Computed values

With TASK on r2SCAN geometries, we obtain for 4H-SiC (space group P6₃mc) in which Mn replaces 6.25% of the C atoms (3.0×10²¹ cm⁻³) (periodic array of neutral dopants, hexagonal site beside 4 Si, at the undoped r2SCAN lattice, site symmetry m, no SOC) (remark: not checked against measurements; another form is close in energy, and other methods may prefer it) a first moment of the majority-spin Mn d-derived conduction-band level, measured from the VBM of 3.96 eV, an E_min(Mn d, majority spin, CB) − E_VBM of 2.72 eV, a top of the majority-spin Mn d level in the conduction band above the valence band edge of 5.91 eV, a filling of the majority-spin Mn d level in the conduction band of 0.0 % and a share on Mn of the majority-spin Mn d level in the conduction band of 39 %.